Calculated properties

Calculations on Co3Hf2Y2 (No. 166) with r2SCAN meta-GGA yield a ΔHf of -0.22 eV atom⁻¹.
With mBEEF, we obtain for Bi2InTlZn2 (No. 8) (remark: doubtful: it includes the strain energy of another functional's geometry) a ΔHf of 0.12 eV atom⁻¹.
With rVV10, we obtain for Pt4SSe6Te (P3m1) a ΔHf of -0.35 eV atom⁻¹.
Calculations on Fe4IrRhSi2 (No. 115) with vdW-DF-cx (remark: doubtful: it includes the strain energy of another functional's geometry) yield a ΔHf of -0.37 eV atom⁻¹.